DFT results

crystal, case, functional, remark, result
amorphous 2:1:3 indium-gallium-zinc oxide, "In atom (bonded to 5 O; 3.50 Å from the defect) at interstitial H (charge -1; as H on metal; nearest metals Zn at 1.7 Å, Zn at 1.8 Å, Zn at 1.9 Å, Ga at 3.5 Å and In at 3.5 Å)", HSE06 on r2SCAN geometries, "such values missed their lab check, which had only other elements; a learned potential made the glass; usually not the lowest form at this charge; includes a lasting rearrangement of the glass", quadrupole coupling C_Q of ¹¹⁵In 144 MHz
amorphous ternary oxide containing indium and zinc in a mole ratio of 5 to 1, "In atom (bonded to 6 O; to 5 O without the defect; 3.02 Å from the defect) at interstitial H (charge -1; as a hydroxyl; nearest metals In at 2.6 Å, In at 3.0 Å, In at 3.0 Å, In at 3.3 Å and In at 3.3 Å)", HSE06 on r2SCAN geometries, "such values missed their lab check, which had only other elements; a learned potential made the glass; the structure isn't a minimum in HSE06; it may ionize in a larger cell; metals trap two of the electrons, and in HSE06 such forms are almost never as stable as charge +1; includes a lasting rearrangement of the glass", quadrupole coupling C_Q of ¹¹⁵In -258 MHz
amorphous ternary oxide containing indium and zinc in a mole ratio of 2 to 1, "In atom (bonded to 6 O; to 5 O without the defect; 2.77 Å from the defect) at interstitial H (charge -1; as a hydroxyl; nearest metals Zn at 2.5 Å, Zn at 2.6 Å, In at 2.7 Å, In at 2.8 Å and In at 2.9 Å)", r²SCAN, "such values missed their lab check, which had only other elements; a learned potential made the glass; metals trap two of the electrons, and in HSE06 such forms are almost never as stable as charge +1; includes a lasting rearrangement of the glass; the sign means little, as η is near 1", quadrupole coupling C_Q of ¹¹⁵In -189 MHz; field-gradient asymmetry η 0.98
amorphous 3:1:1 indium-gallium-zinc oxide, "In atom (with a share of the trapped electrons; neighbours O at 2.10, 2.12 and 2.21 Å; nearest metal Ga at 2.85 Å; 1.4 Å from the defect) at an O vacancy (charge 0; the missing O was bonded to 1 In and 2 Ga; nearest metals In at 1.4 Å, Ga at 1.8 Å, Ga at 2.3 Å, In at 3.5 Å and In at 3.5 Å)", HSE06 on r2SCAN geometries, "such values missed their lab check, which had only other elements; a learned potential made the glass; it may ionize in a larger cell", quadrupole coupling C_Q of ¹¹⁵In -206 MHz; field-gradient asymmetry η 0.77
amorphous ternary oxide containing indium and zinc in a mole ratio of 1 to 2, "In atom (bonded to 5 O; 3.57 Å from the defect) at an O vacancy (charge +2; the missing O was bonded to 1 In and 3 Zn; nearest metals Zn at 2.3 Å, In at 2.4 Å, Zn at 2.8 Å, Zn at 2.9 Å and Zn at 3.0 Å)", HSE06 on r2SCAN geometries, "such values missed their lab check, which had only other elements; a learned potential made the glass", quadrupole coupling C_Q of ¹¹⁵In 255 MHz
amorphous 4:1:1 indium-gallium-zinc oxide, "In atom (bonded to 5 O; to 6 O without the defect; 2.70 Å from the defect) at an O vacancy holding one H (charge -1; as H on metal; the missing O was bonded to 4 In; nearest metals In at 1.9 Å, In at 1.9 Å, In at 2.2 Å, In at 2.7 Å and In at 3.9 Å)", HSE06 on r2SCAN geometries, "such values missed their lab check, which had only other elements; a learned potential made the glass; it may ionize in a larger cell; metals trap two of the electrons, and in HSE06 such forms are almost never as stable as charge +1", quadrupole coupling C_Q of ¹¹⁵In -197 MHz
amorphous 1:2:1 indium-gallium-zinc oxide, "In atom (bonded to 6 O at 2.05 to 2.30 Å), pristine, quenched model 7", HSE06 on r2SCAN geometries, "such values missed their lab check, which had only other elements; a learned potential made the glass", quadrupole coupling C_Q of ¹¹⁵In -217 MHz
amorphous In-Ga-Zn oxide (In:Ga:Zn = 1:3:2), "In atom (bonded to 6 O; 3.74 Å from the defect) at an O vacancy holding two H (charge +2; as one H on metal and a hydroxyl; the missing O was bonded to 2 Ga and 2 Zn; nearest metals Zn at 1.5 Å, Ga at 1.9 Å, Zn at 2.2 Å, Ga at 2.3 Å and Ga at 3.3 Å)", LAK on r2SCAN geometries, "such values missed their lab check, which had only other elements; a learned potential made the glass; the sign means little, as η is near 1", quadrupole coupling C_Q of ¹¹⁵In -233 MHz
amorphous 3:2:1 indium-gallium-zinc oxide, "In atom (bonded to 5 O; to 6 O without the defect; 2.97 Å from the defect) at an O vacancy with two H 2.1 and 4.1 Å away (charge +2; as one H on metal and a hydroxyl; the missing O was bonded to 1 In and 2 Ga; the metals nearest to the vacant site are Ga at 2.4 Å, In at 2.5 Å, Ga at 2.6 Å, In at 3.2 Å and In at 3.3 Å)", HSE06 on r2SCAN geometries, "such values missed their lab check, which had only other elements; a learned potential made the glass", quadrupole coupling C_Q of ¹¹⁵In 193 MHz
amorphous In2O3 (a-In2O3), "In atom (neighbours O at 2.05, 2.07 and 2.10 Å; H at 1.75 Å; nearest metal In at 3.40 Å; 1.75 Å from the defect) at interstitial H (charge -1; as H on metal; nearest metals In at 1.7 Å, In at 2.2 Å, In at 2.6 Å, In at 2.8 Å and In at 2.9 Å)", LAK on r2SCAN geometries, "such values missed their lab check, which had only other elements; a learned potential made the glass; usually not the lowest form at this charge", quadrupole coupling C_Q of ¹¹⁵In -233 MHz; field-gradient asymmetry η 0.37
amorphous ternary oxide containing indium and zinc in a mole ratio of 1 to 1, "In atom (bonded to 6 O; 3.70 Å from the defect) at an O vacancy holding two H (charge 0; as two H on metals; the missing O was bonded to 2 In and 2 Zn; nearest metals Zn at 2.0 Å, In at 2.1 Å, Zn at 2.5 Å, In at 2.7 Å and In at 3.4 Å)", LAK on r2SCAN geometries, "such values missed their lab check, which had only other elements; a learned potential made the glass; the structure isn't a minimum in HSE06", quadrupole coupling C_Q of ¹¹⁵In 159 MHz
amorphous ternary oxide containing indium and gallium in a mole ratio of 3 to 1, "In atom (bonded to 6 O; to 7 O without the defect; 2.42 Å from the defect) at an O vacancy (charge 0; the missing O was bonded to 4 In; nearest metals In at 1.8 Å, In at 2.0 Å, In at 2.4 Å, In at 2.6 Å and In at 3.3 Å)", LAK on r2SCAN geometries, "such values missed their lab check, which had only other elements; a learned potential made the glass; it may ionize in a larger cell", quadrupole coupling C_Q of ¹¹⁵In -181 MHz
amorphous ternary oxide containing indium and gallium in a mole ratio of 1 to 5, "In atom (with a share of the trapped electrons; neighbours O at 2.14, 2.22, 2.23 and 2.31 Å; nearest metal Ga at 2.74 Å; 2.18 Å from the defect) at an O vacancy (charge 0; the missing O was bonded to 1 In and 2 Ga; nearest metals Ga at 1.6 Å, Ga at 2.1 Å, In at 2.2 Å, Ga at 3.0 Å and Ga at 3.3 Å)", LAK on r2SCAN geometries, "such values missed their lab check, which had only other elements; a learned potential made the glass", quadrupole coupling C_Q of ¹¹⁵In -312 MHz; field-gradient asymmetry η 0.26
amorphous In-Ga oxide (In:Ga = 2:1), "In atom (bonded to 5 O at 2.07 to 2.53 Å), defect-free, quenched sample 4", r²SCAN, "such values missed their lab check, which had only other elements; a learned potential made the glass", quadrupole coupling C_Q of ¹¹⁵In 142 MHz; field-gradient asymmetry η 0.60
amorphous 1:4:1 indium-gallium-zinc oxide, "In atom (neighbours O at 2.04, 2.15, 2.18 and 2.18 Å; H at 1.80 Å; nearest metal Zn at 2.85 Å; 1.8 Å from the defect) at interstitial H (charge -1; as H on metal; nearest metals In at 1.8 Å, Ga at 2.2 Å, Ga at 2.5 Å, Ga at 2.7 Å and In at 2.8 Å)", HSE06 on r2SCAN geometries, "such values missed their lab check, which had only other elements; a learned potential made the glass; usually not the lowest form at this charge; includes a lasting rearrangement of the glass", quadrupole coupling C_Q of ¹¹⁵In -99 MHz; field-gradient asymmetry η 0.37
amorphous In-Ga-Zn oxide (In:Ga:Zn = 10:1:1), "In atom (bonded to 6 O; 3.01 Å from the defect) at interstitial H (charge +1; as a hydroxyl; nearest metals Zn at 2.5 Å, In at 2.8 Å, In at 2.9 Å, In at 3.0 Å and In at 3.0 Å)", r²SCAN, "such values missed their lab check, which had only other elements; a learned potential made the glass; the structure isn't a minimum in HSE06; includes a lasting rearrangement of the glass", quadrupole coupling C_Q of ¹¹⁵In -168 MHz; field-gradient asymmetry η 0.56
amorphous 2:1:1 indium-gallium-zinc oxide, "In atom (bonded to 6 O; to 7 O without the defect; 2.25 Å from the defect) at an O vacancy (charge 0; the missing O was bonded to 3 In and 1 Zn; nearest metals In at 1.8 Å, Zn at 2.1 Å, In at 2.3 Å, In at 2.3 Å and Ga at 3.3 Å)", HSE06 on r2SCAN geometries, "such values missed their lab check, which had only other elements; a learned potential made the glass; the sign means little, as η is near 1", quadrupole coupling C_Q of ¹¹⁵In 239 MHz
amorphous 2:3:1 indium-gallium-zinc oxide, "In atom (bonded to 6 O; 2.78 Å from the defect) at interstitial H (charge -1; as a hydroxyl; nearest metals Zn at 2.2 Å, In at 2.4 Å, In at 2.6 Å, In at 2.8 Å and Ga at 3.3 Å)", HSE06 on r2SCAN geometries, "such values missed their lab check, which had only other elements; a learned potential made the glass; metals trap two of the electrons, and in HSE06 such forms are almost never as stable as charge +1", quadrupole coupling C_Q of ¹¹⁵In -401 MHz
amorphous 5:1:6 indium-gallium-zinc oxide, "In atom (bonded to 5 O; 2.68 Å from the defect) at interstitial H (charge -1; as a hydroxyl; nearest metals In at 2.7 Å, Zn at 2.7 Å, Ga at 2.8 Å, Zn at 2.8 Å and Zn at 3.3 Å)", LAK on r2SCAN geometries, "such values missed their lab check, which had only other elements; a learned potential made the glass; it may ionize in a larger cell; metals trap two of the electrons, and in HSE06 such forms are almost never as stable as charge +1", quadrupole coupling C_Q of ¹¹⁵In 106 MHz
amorphous ternary oxide containing indium and zinc in a mole ratio of 1 to 3, "In atom (bonded to 6 O; 2.78 Å from the defect) at an O vacancy holding one H (charge -1; as H on metal; the missing O was bonded to 1 In and 3 Zn; nearest metals In at 1.5 Å, Zn at 1.8 Å, Zn at 1.9 Å, Zn at 2.2 Å and In at 3.3 Å)", HSE06 on r2SCAN geometries, "such values missed their lab check, which had only other elements; a learned potential made the glass; it may ionize in a larger cell; metals trap two of the electrons, and in HSE06 such forms are almost never as stable as charge +1", quadrupole coupling C_Q of ¹¹⁵In 72 MHz
amorphous ternary oxide containing indium and gallium in a mole ratio of 1 to 2, "In atom (bonded to 5 O at 2.11 to 2.34 Å), pristine, quenched model 6", HSE06 on r2SCAN geometries, "such values missed their lab check, which had only other elements; a learned potential made the glass", quadrupole coupling C_Q of ¹¹⁵In 237 MHz
amorphous In-Ga-Zn oxide (In:Ga:Zn = 1:3:6), "In atom (bonded to 5 O and 1 H; to 6 O without the defect; 2.10 Å from the defect) at an O vacancy holding two H (charge 0; as two H on metals; the missing O was bonded to 3 In and 1 Zn; nearest metals Zn at 2.3 Å, In at 2.3 Å, In at 2.4 Å, In at 2.5 Å and In at 3.0 Å)", LAK on r2SCAN geometries, "such values missed their lab check, which had only other elements; a learned potential made the glass", quadrupole coupling C_Q of ¹¹⁵In -136 MHz
a-InGaZnO4 (cooling rate 3 K/ps), "In atom (bonded to 6 O; 3.58 Å from the defect) at an O vacancy holding one H (charge -1; as H on metal; the missing O was bonded to 2 Ga and 2 Zn; nearest metals Ga at 1.6 Å, Zn at 1.7 Å, Zn at 2.0 Å, Ga at 2.5 Å and Zn at 3.4 Å)", LAK on r2SCAN geometries, "such values missed their lab check, which had only other elements; a learned potential made the glass; it may ionize in a larger cell; metals trap two of the electrons, and in HSE06 such forms are almost never as stable as charge +1", quadrupole coupling C_Q of ¹¹⁵In 150 MHz
amorphous ternary oxide containing indium and gallium in a mole ratio of 1 to 1, "In atom (bonded to 6 O at 2.10 to 2.38 Å), pristine, quenched model 5", HSE06 on r2SCAN geometries, "such values missed their lab check, which had only other elements; a learned potential made the glass", quadrupole coupling C_Q of ¹¹⁵In 194 MHz